Compound & Space group & System & Theory & Result & measured \\
\hline
orthorhombic Mo3 S4 Se4 W1 & #44 & Fe atom occupying a Mo lattice site (Fe$_\text{Mo}$) (next to 3 S and 3 Se), sublattice concentration 1/6 & r2SCAN+rVV10 & a 3.241 Å; unit-cell edge length b 25.66 Å; cell parameter along the c axis 5.607 Å; average nearest-neighbor distance at the 6-coordinate dopant site 2.412 Å; relative variation of the volume per atom -0.272 % & - \\
rock-salt ZrC & Fm-3m & Rh substituting for Zr, 1 in 16 & DFT (r2SCAN) & a 4.690 Å; average nearest-neighbor distance at the 6-coordinate dopant site 2.351 Å; relative variation of the volume per atom -1.375 % & - \\
monoclinic lithium cadmium iodide LiCdI$_3$ & #12 & - & HSE06+D3 & a 14.67 Å; unit-cell edge length b 4.330 Å; cell parameter along the c axis 12.00 Å; density 4.370 g/cm^3; nearest-neighbor distance averaged over all atoms 2.805 Å; lattice parameter β (conventional cell) 93.93 degrees & - \\
Hf3Ti4N7 & R-3m & C substituting for N (site 1 of 4), 4.76% C & DFT (r2SCAN) & a 3.104 Å; cell parameter along the c axis 52.74 Å; average nearest-neighbor distance at the 6-coordinate dopant site 2.173 Å; relative variation of the volume per atom 0.371 % & - \\
monoclinic Nb1 Rh1 Se2 Te2 & #6 & Cl atom occupying a Se lattice site (Cl$_\text{Se}$) (next to 2 Nb and 1 Rh), sublattice concentration 1/8 & rev-vdW-DF2 & a 6.157 Å; unit-cell edge length b 3.647 Å; cell parameter along the c axis 6.425 Å; average nearest-neighbor distance at the 3-coordinate dopant site 2.570 Å; relative variation of the volume per atom 1.004 % & - \\
Hf2CSi & P63/mmc & Ga substituting for Si, 1 in 8 & DFT (r2SCAN) & a 3.271 Å; cell parameter along the c axis 13.41 Å; average nearest-neighbor distance at the 6-coordinate dopant site 2.841 Å; relative variation of the volume per atom 0.514 % & - \\
cubic Ti-W-Mn compound TiWMn$_4$ & #216 & Mg atom occupying a Ti lattice site (Mg$_\text{Ti}$), sublattice concentration 1/4 & DFT (r2SCAN) & a 6.647 Å; average nearest-neighbor distance at the 16-coordinate dopant site 2.779 Å; relative variation of the volume per atom 0.056 % & - \\
SnS & P21/m & - & rev-vdW-DF2 & a 4.087 Å; unit-cell edge length b 4.098 Å; cell parameter along the c axis 6.120 Å; density 5.185 g/cm^3; nearest-neighbor distance averaged over all atoms 2.601 Å; mean nearest-neighbour (NN) distance of sulfur for a coordination number of 5 2.846 Å & SnS (orthorhombic, Pnma): density = 5.22 g/cm³ (298 K) \\